Simulation summary

Formula  Symmetry  Theory  Calculated smallest direct gap [eV]  experiment
cubic carbon  Fd-3m  LDA  5.558  smallest direct gap 7.02 eV (diamond, single crystal, 295 K, reflectance)